DFT results

vdW-DF2 predicts that S adatom on clean TiN(100) (adsorbate surface density 0.86 × 10¹⁸ m⁻²) (remark: the same calculation in r2SCAN+rVV10 missed its lab check; a bond of the surface opens) has an energy of adsorption, negative when adsorption is favorable of -4.00 eV. r2SCAN+rVV10//rev-vdW-DF2 predicts that adsorbed F atom on Rh(211) (remark: the same calculation in rev-vdW-DF2 missed its lab check; the slab's lower magnetic state isn't used) has an E$_{ad}$ (negative = bound) of -4.25 eV and an E$_{form}$ using HF gas and H$_2$ gas as references of -0.58 eV. r2SCAN+rVV10 predicts that MoF$_6$ adsorbed on the W(110)(2×1)-O surface with O in threefold hollows at 1/2 ML (adsorbed without dissociation, 0.88/nm²) (remark: not checked against measurements; at best metastable, as a reacted form is lower in r2SCAN+rVV10) has an energy of adsorption, negative when adsorption is favorable of -1.83 eV. HSE06-D3//r2SCAN+rVV10 predicts that SiMe2(NMe2)2 adsorbed on bare β-Ga2O3(010) (adsorbed without dissociation, 0.73/nm²) (remark: not checked against measurements; the surface is metastable, as it has a lower form; at best metastable, as a reacted form is lower in r2SCAN+rVV10) has an energy of adsorption, negative when adsorption is favorable of -2.64 eV.